DFT results

| Crystal | Space group | System | Functional | Remark | Formation energy [eV] |
|---|---|---|---|---|---|
| Al1 Lu1 Pt1 | Pnma | neutral Lu vacancy, 24-atom cell, from the pure elements | DFT-PBEsol | - | 3.32 |
| Al3 As1 P1 Sb1 | P1 | neutral P vacancy (site 1 of 2), 48-atom cell, from the pure elements | TPSS | doubtful: it includes the strain energy of another functional's geometry | 4.02 |
| As4 Ga1 In4 N1 | I4̄ | neutral antisite In on the As sublattice, 30-atom cell, from the pure elements | DFT-HSE06 | doubtful: it includes the strain energy of another functional's geometry | 2.75 |
| Ti7CN6 | C2/m | neutral N vacancy (site 2 of 3), 42-atom cell, from the pure elements | DFT-HSE06 | doubtful: it includes the strain energy of another functional's geometry | 2.57 |
| F6 Na1 Pt1 Rb1 | P312 | neutral interstitial H atom, 27-atom cell, from the pure elements | rev-vdW-DF2 | doubtful: it includes the strain energy of another functional's geometry | 0.23 |
| B2 Ti1 W1 | Amm2 | neutral Ti vacancy, 28-atom cell, from the pure elements | mBEEF | doubtful: it includes the strain energy of another functional's geometry | 5.23 |
| Mo2 O6 V1 | P4₂/mnm | neutral antisite Mo on the vanadium sublattice, 36-atom cell, from the pure elements | GAM | doubtful: it includes the strain energy of another functional's geometry | 2.19 |
| Ru2Si | C2/m | neutral Ru-on-Si antisite, 36-atom cell, Si-rich | DFT-r2SCAN | - | 3.55 |
| Pd1 Si2 Ti2 | C2/m | neutral antisite Pd on the Ti sublattice (site 1 of 2), 30-atom cell, from the pure elements | AM05 | doubtful: it includes the strain energy of another functional's geometry | 0.82 |
| Au4 Ga3 Sn3 | P3m1 | neutral antisite Au on the Sn sublattice (site 1 of 3), 40-atom cell, from the pure elements | DFT-HSE06 | doubtful: it includes the strain energy of another functional's geometry | 0.21 |
| Cu1 Ga2 Sc2 | P4/mbm | neutral Ga vacancy, 30-atom cell, from the pure elements | r²SCAN+rVV10 | - | 2.12 |
| Ag1 Ni6 S8 | R3̄ | neutral S vacancy (next to 4 Ni), 30-atom cell, from the pure elements | DFT (LDA) | doubtful: it includes the strain energy of another functional's geometry | 1.41 |
| SrCa2WN4 | Pmn21 | neutral W vacancy, 32-atom cell, from the pure elements | DFT-PBEsol | - | 7.62 |
| W3MoSe5Te3 | P1 | neutral Se-on-Te antisite (next to 3 W), 24-atom cell, from the pure elements | DFT-HSE06 | doubtful: it includes the strain energy of another functional's geometry | -0.76 |
| Pt2 S2 Te4 Zr1 | P3m1 | neutral S vacancy (site 2 of 2), 36-atom cell, from the pure elements | rev-vdW-DF2 | - | 1.53 |
| Y2Ir3Ga | R-3m | neutral Ir-on-Y antisite, 48-atom cell, from the pure elements | DFT-PBEsol | - | 2.83 |
| Ag1 Cu4 Pd1 Sn2 | Pm | neutral Sn vacancy (site 2 of 2), 32-atom cell, from the pure elements | DFT-HSE06 | doubtful: it includes the strain energy of another functional's geometry | 1.77 |
| Ba1 In8 Mg4 | C2/m | neutral interstitial Mg, 26-atom cell, from the pure elements | DFT-HSE06 | doubtful: it includes the strain energy of another functional's geometry | 0.96 |
| Al1 Ir1 Sc2 | P4/mmm | neutral antisite Sc on the Al sublattice, 32-atom cell, from the pure elements | DFT-PBEsol | - | 1.64 |
| Al3 Hf2 Ir1 | R3̄m | neutral antisite Hf on the Ir sublattice, 24-atom cell, from the pure elements | DFT-HSE06 | doubtful: it includes the strain energy of another functional's geometry | 3.27 |
| Ag2 Ga5 Mg1 | Pbam | neutral Ga vacancy (next to 4 Ag, 6 Ga and 2 Mg), 32-atom cell, from the pure elements | MACE-MPA-0 (machine-learned potential) | - | 0.09 |
| N4 Y1 Zr3 | Pm3̄m | neutral interstitial C atom, 32-atom cell, from the pure elements | MACE-MPA-0 (machine-learned potential) | - | 3.64 |
| CaGa2O4 | Fd-3m | neutral H interstitial, 28-atom cell, from the pure elements | OFR2 | doubtful: it includes the strain energy of another functional's geometry | 1.71 |
| ZrTi4Se10 | P-3m1 | neutral Se vacancy (site 2 of 5), 45-atom cell, from the pure elements | HSE06+D3(BJ) | doubtful: it includes the strain energy of another functional's geometry | 2.98 |